- BeTaB (space group No. 187): isotropic Eliashberg theory in PBEsol Tc (isotropic Migdal–Eliashberg) 0.0 K
- ZnIr2B2 (space group No. 139): isotropic Eliashberg theory in PBEsol Tc (isotropic Migdal–Eliashberg) 0.0 K
- fluorite-type niobium dihydride: isotropic Eliashberg theory in PBEsol Tc (isotropic Migdal–Eliashberg) 0.4 K
- PdZr2H2 (space group No. 139): isotropic Eliashberg theory in PBEsol Tc (isotropic Migdal–Eliashberg) 2.3 K